Task: estimate the DFT (LDA) result for a Na4GaI5(100) slab in C2/m, No. 12 (19.7 Å film).
Answer: IP 5.34 eV

Task: estimate the WC result for La2Ag2SiSn in P3m1, No. 156.
Answer: calculated band gap 0.00 eV

Task: estimate the mBEEF result for La6InPbGe in P-6, No. 174 (remark: doubtful: it includes the strain energy of another functional's geometry).
Answer: mixing enthalpy with respect to P-62m La6InGe2 and P-62m La6InPb2 0.787 meV/atom

Task: estimate the r2SCAN+D3(BJ)-ATM result for a sheet of In8Te2Se3S3 in Cm, No. 8 (2 layers).
Answer: energy of cleavage 0.23 J/m²